Simulation summary

crystal  symmetry  functional  Rashba contribution to the spin texture at the conduction band edge (r2SCAN) [%]  ΔE_valley (VBM, r2SCAN) [meV]
Mg3SeS2  P-3m1  r2SCAN with spin-orbit coupling  0.00  0.000
HfGeO4  I41/a  r2SCAN with spin-orbit coupling  0.00  0.000